r²SCAN ΔSCF gives interstitial O in monoclinic HfO2 (P21/c) (charge +2, atom: O with 2 O at 1.47 to 1.51 Å and 2 Hf at 2.27 to 2.60 Å, part of the defect) (remark: such values missed their lab check) an O 1s BE shift due to initial-state effects, relative to the pristine bulk value averaged over O sites of 6.15 eV.